1. Fr2MoF5 [P4/mmm]: r2SCAN+U mean-field transition temperature T_MF 84 K, Θ_CW -85 K, magnon bandwidth 14 meV, maximum magnon velocity 9.1 km s⁻¹, minimum spin-wave velocity 0.12 km s⁻¹
2. Ru2WSc [P4/mmm], 99Ru Mössbauer spectrum: r2SCAN isomer shift at Ru nuclei with respect to a metallic Ru absorber -0.05 mm/s, quadrupole coupling eQV_zz at the Ru site 0.32 mm/s, electric field gradient V_zz at Ru 4.16 ×10²¹ V/m², asymmetry parameter of the electric field gradient at Ru 0.00
3. AuSc2YC [P4/mmm]: r2SCAN lightness (L*) 71, CIELAB a* 2, color parameter b* -4, chroma (C*_ab) 4
4. ZnNi2Si [Fm-3m]: r2SCAN first-neighbor distance r(Ni–Si) 2.44 Å, first-neighbor distance r(Ni–Zn) 2.44 Å
5. AlSc3C3 [Pnma]: HSE06 calculated direct gap E_g^dir 0.66 eV, calculated band gap in the presence of spin-orbit coupling 0.64 eV, calculated lowest direct energy gap with spin–orbit effects 0.66 eV
6. Sn3AgPd4Ba2 [P-4m2]: r2SCAN formation energy -0.7 eV atom⁻¹
7. Nb5Ta2 [I4/mmm]: r2SCAN elastic stiffness constant C11 257 GPa, elastic stiffness constant C12 147 GPa, elastic stiffness constant C13 144 GPa, elastic stiffness constant C33 261 GPa, elastic stiffness constant C44 15.6 GPa, elastic stiffness constant C66 28.8 GPa
8. GaV2Nb [P4/mmm]: r2SCAN cell volume per atom 15 Å³ per atom